| Compound | Case | Theory | Remark | ¹⁷O C_Q [MHz] |
|---|---|---|---|---|
| amorphous In-Zn oxide (In:Zn = 2:1) | O atom (bonded to 2 In and 2 Zn; 2.80 Å from the defect) at an O vacancy (charge 0; the missing O was bonded to 3 In and 1 Zn; nearest metals In at 1.6 Å, In at 2.1 Å, In at 2.4 Å, Zn at 2.7 Å and In at 3.7 Å) | LAK on r²SCAN geometries | such values missed their lab check; a learned potential made the glass; it may ionize in a larger cell | 2.31 |